LDA on r²SCAN geometries predicts that slip by 1/6[11-2] on (111) in Rh in Fm-3m (under 3% tensile strain along the plane's normal, counting the work against that constant stress) (remark: not checked against measurements) has an unstable SFE with out-of-plane relaxation only of 457 mJ/m² and a γ-surface energy at the full slip vector, atoms relaxed only perpendicular to the slip plane of 218 mJ/m².
B2GP-PLYP-D3(BJ)//ωB97X-D3(BJ) predicts that gas-phase LaBr2⁺ production via e⁻ + LaBr2(NH2) → LaBr2⁺ + NH2 + 2e⁻ (remark: not checked against measurements) has a thermodynamic threshold energy at 0 K of 10.07 eV.
CCSD(T)//ωB97X-D3(BJ) predicts that the gas-phase dissociative electron attachment e⁻ + CF3CH2CH3 → CF3CH2⁻ + CH3 (parent molecule: 1,1,1-trifluoropropane) (remark: not checked against measurements) has a thermodynamic threshold energy at 0 K of 2.55 eV.
PBE0-D3(BJ) gives the gas-phase reaction RhCp(CO)(thf) → RhCp(thf) + CO (thf: tetrahydrofuran) (remark: not checked against measurements) a bond dissociation enthalpy at 298 K of 218.0 kJ/mol and a reaction entropy at 298 K and 1 bar of 167 J/(mol K).
hybrid DFT (HSE06) predicts that Ag2 Cd1 Mg1 in Fm-3m (remark: not checked against measurements) has a resistivity–mean free path product, constant-λ approximation of 9.33 ×10⁻¹⁶ Ω m².
HSE06 ΔSCF on r²SCAN geometries predicts that the C–As complex (C_Si–As_Si) in c-Si (charge -1, atom: C with 3 Si at 1.87 to 1.88 Å, part of the defect) (remark: such values missed their lab check; one k-point can split like atoms by about 0.3 eV) has a C 1s binding energy minus that of carbon substituting for silicon in charge state 0 of -2.32 eV.
r²SCAN+rVV10//rev-vdW-DF2 gives EtCpH adsorbed on Si-terminated IrSi(011) (axes b < a < c) (EtCpH: 1-ethylcyclopentadiene) (remark: the same calculation in rev-vdW-DF2 missed its lab check on binding energies) a ΔG of adsorption at 200 °C and a pressure of 10 Pa, harmonic adsorbate model of -0.87 eV, a ΔG of adsorption at 300 °C and a pressure of 10 Pa, harmonic adsorbate model of -0.56 eV and a ΔG of adsorption at 400 °C and a pressure of 10 Pa, harmonic adsorbate model of -0.26 eV.
transition-state theory on rev-vdW-DF2//r²SCAN+rVV10 predicts that MoO2Cl2 adsorbed on a full inhibitor layer of trichloro(propyl)silane (bound by Si(nPr)Cl3 → SiC3H7* + 3 Cl*; 2.0 per nm²) on bare Mo(110) (1.54 nm² cell) (remark: not checked against measurements; it binds more strongly between the inhibitors; rates may be too high at low temperature; with estimated vibrations) has a log10 of the molecular desorption rate constant in s⁻¹ at 250 °C of 12.8.